{"formula": "Sc₁₀Tl₃Sb₃", "sg": "P6̄2m, hexagonal", "xc": "r2SCAN+rVV10", "remark": "the magnetic order is undecided", "largest atomic magnetic moment [Bohr magnetons]": 0.16, "saturation magnetic polarisation J_s [T]": 0.04, "abs(P(E_F)) [%]": 9, "energy gain of the FM state over the most stable alternative spin configuration [meV per magnetic atom]": 3}
{"formula": "CaFeP", "sg": "P4/nmm, tetragonal", "xc": "r2SCAN", "remark": "the magnetic order is undecided", "largest atomic magnetic moment [Bohr magnetons]": 2.88, "saturation magnetic polarisation J_s [T]": 0.65, "abs(P(E_F)) [%]": 38, "energy gain of the FM state over the most stable alternative spin configuration [meV per magnetic atom]": 0.0}